{"compound": "As1 Ga4 P1 Sb2", "space_group": "Pmm2, orthorhombic", "method": "mTASK", "electron effective mass [m_e]": 0.07}
{"compound": "Al1 As3 Ga3 P1", "space_group": "Pmm2, orthorhombic", "system": "biaxially strained by +1.5% in the (001) plane", "method": "PBEsol", "remark": "without LO-TO splitting", "highest zone-center phonon [cm-1]": 406}
{"compound": "CaRuO4", "space_group": "I41/a", "system": "+1% biaxial strain in the (001) plane, other dimensions held", "method": "PBEsol+SOC", "magnetic moment [μB/atom]": 0.00}
{"compound": "Zr5Ru", "space_group": "Cmmm", "method": "r2SCAN", "formation energy [eV/atom]": -0.21}
{"compound": "Mg2 O4 Zr1", "space_group": "Imma, orthorhombic", "method": "AM05", "electron effective mass [m_e]": 1.15}
{"compound": "ScBrI2", "space_group": "C2/m", "system": "at 1.5 GPa", "method": "DSH", "calculated smallest direct gap [eV]": 3.027}
{"compound": "Cl6 F1 H2 La3", "space_group": "Cm, monoclinic", "method": "rVV10", "bulk modulus [GPa]": 31}
{"compound": "beta-cuprous aluminate", "method": "PBEsol", "shear modulus (Hill average) [GPa]": 43.48, "Young's modulus (Hill average) [GPa]": 115.5, "Poisson's ratio (Hill average)": 0.329, "longitudinal speed of sound in a polycrystal [km/s]": 6.042, "transverse speed of sound in a polycrystal [km/s]": 3.053}